DFT results

According to TASK, S on Si's site near the interface of SiO2 on Si(001) (model 3) (at a depth of 3.7 Å in the Si from interface 1) (remark: one site in one model; shallow levels aren't counted) has a most stable defect charge state with the Fermi energy at the top of the silicon valence band of 1 e and a stable charge state at the Si CBM of 0.00 e. According to r2SCAN+rVV10 with HSE06 band edges, interstitial Cl in rhombohedral Bi2Se3 (R-3m) (remark: a lower state may be missing; the guest may have taken a host atom's site; this method missed its lab check) has a lower limit of the stable charge states of -1 e. At the PBEsol ΔSCF on r2SCAN+rVV10 geometries level, a surface O atom (bonded to 2 Zr, and to Al of the adsorbate; 0.2 Å below the adsorbate-free surface's top heavy atom) beside the adsorbed product of the step O-H* + AlMe2Cl → O-AlMeCl* + CH4 on hydroxyl-covered monoclinic ZrO2(001) with a bridging OH density of 7.5 × 10¹⁴ cm⁻² (coverage 0.93 × 10¹⁴ cm⁻²) (remark: its lab check passed, but had no case like this; the product may have lower forms) shows an O 1s binding energy (referenced to the vacuum level of the adsorbate-free surface, calibrated to one measured line) of 535.55 eV and an O 1s BE shift from the substrate signal of 0.42 eV. At the HSE06 hybrid DFT level, Cr on Ti's site in rutile TiO2 (P42/mnm) (charge -1, spin 3/2, about D2h symmetry, nucleus: Ti with 6 O at 1.93 to 2.02 Å, 3.54 Å from the atom with the most spin, mean of 4 alike) (remark: hardly checked against measurements for such a metal) shows a principal titanium-47 hyperfine parameter closest to zero of -0.24 MHz, an intermediate-magnitude principal value of the ⁴⁷Ti hyperfine tensor of -0.34 MHz, a largest-magnitude principal value of the ⁴⁷Ti hyperfine tensor of -0.73 MHz and a core correction A1c to the isotropic ⁴⁷Ti HFCC of 0.17 MHz.